Calculated properties

DFT-r2SCAN gives Ca3Pd3Pt [Cmcm] a resistivity times mean free path along worst axis of 33.6 ×10⁻¹⁶ Ω m².

r2SCAN+rVV10 predicts that monoclinic Ba4Se2IBr [P2/m, #10] has a states at the Fermi level of 0.46 per eV per atom.